Computed values

## tetragonal V<sub>2</sub>In in I4/mmm, uniaxial [001] strain of +3%, laterally clamped
r2SCAN results
basal-plane ρλ: 9.043 10⁻¹⁶ Ω m²
elastic strain energy: 8.694 meV per atom
uniaxial stress (+ tensile, − compressive): 5.686 GPa

## MoSi in P4/nmm
N12 results
basal-plane ρλ: 16.17 10⁻¹⁶ Ω m²
ρλ along the c-axis: 20.92 10⁻¹⁶ Ω m²

## hexagonal BaCa in P6<sub>3</sub>/mmc
PBEsol results
basal-plane ρλ: 31.04 10⁻¹⁶ Ω m²
ρλ along the c-axis: 24.79 10⁻¹⁶ Ω m²

## Pt in Fm-3m, +2.25% biaxial strain in the (111) plane, other dimensions held
optB86b-vdW results
basal-plane ρλ: 3.897 10⁻¹⁶ Ω m²
ρλ along the c-axis: 3.393 10⁻¹⁶ Ω m²
elastic strain energy: 25.70 meV per atom
⟨σ<sub>∥</sub>⟩ (tension positive): 11.19 GPa

## tetragonal SrPtZnAl<sub>2</sub> in I4mm
PBEsol results
basal-plane ρλ: 9.721 10⁻¹⁶ Ω m²
ρλ along the c-axis: 17.05 10⁻¹⁶ Ω m²
Poisson's ratio ν<sub>H</sub> in the Hill approximation: 0.316
speed of sound (longitudinal, polycrystalline): 4.199 km/s
polycrystalline transverse sound velocity: 2.180 km/s
θ<sub>D</sub> from the mean sound velocity: 268.1 K

## tetragonal Cu<sub>3</sub>Zn in P4/mmm
r2SCAN results
basal-plane ρλ: 6.929 10⁻¹⁶ Ω m²
ρλ along the c-axis: 7.675 10⁻¹⁶ Ω m²

## tetragonal TaHfMoRh in P4mm
PBEsol results
basal-plane ρλ: 15.13 10⁻¹⁶ Ω m²
ρλ along the c-axis: 38.09 10⁻¹⁶ Ω m²
Poisson's ratio ν<sub>H</sub> in the Hill approximation: 0.345
speed of sound (longitudinal, polycrystalline): 4.744 km/s
polycrystalline transverse sound velocity: 2.310 km/s
θ<sub>D</sub> from the mean sound velocity: 303.0 K

## tetragonal TiNbIn in I4mm, in the HfNbIn lattice
r2SCAN results
basal-plane ρλ: 9.874 10⁻¹⁶ Ω m²
ρλ along the c-axis: 20.79 10⁻¹⁶ Ω m²